Calculated properties

1. HgFeC₄N₄S₄ in I4̄: r2SCAN+rVV10 maximum spin magnetic moment on a single atom 3.360 Bohr magnetons